Computed values

1. HfO₄₈SbSc₇W₁₁ (P1), V_O⁰ center, in the oxygen-rich limit: r2SCAN meta-GGA formation energy E_f 2.13 eV
2. LuPaO4 (I41/amd): r²SCAN, Reuss's bound at 300 K Reuss bulk modulus KR at 300 K (r2SCAN) 207.6 GPa
3. Hf₄N₁₂TaZr₇ (C2/m): r2SCAN meta-GGA formation energy from the elements -1.84 eV/atom
4. ordered Mg₄.₅Hg₀.₅Al₂Se₈ (C2): HSE06 hybrid DFT calculated minimum vertical gap between the valence and conduction bands 2.93 eV, calculated band-gap energy (incl. SOC) 2.80 eV
5. LaP₅ (P2₁/m): r2SCAN meta-GGA net magnetic moment μ 0.00 μB per atom
6. CuInSe₄Si (I4̄): r²SCAN+rVV10 average volume per atom 24.6 Å³/atom
7. GaO₄V₂ (001) (I4₁/amd): BEEF-vdW, on RPBE's structures ΔE_ads of H* (DFT, BEEF-vdW) 0.10 eV
8. Hf4Ta2Mo4Pb3 (P4/mmm): r2SCAN meta-GGA formation energy from the elements -0.07 eV/atom
9. Li3Sr4CuAs4 (P63/mmc): r²SCAN+rVV10 donor level depth EC − ED (hydrogenic model) 11.4 meV, donor Bohr radius 32.6 Å, total (electronic + ionic) dielectric constant ε0 for screening of a point charge 18.5
10. Cu₅O₂₃RuV₆Zn (P2₁): r²SCAN+U+rVV10 average volume per atom 11.5 Å³/atom
11. LiNiSn (F-43m): r2SCAN meta-GGA compression modulus 73 GPa
12. CoMn₈NiPt₆ (Ama2): r2SCAN meta-GGA (remark: the magnetic order is undecided) net magnetic moment μ 0.02 μB per atom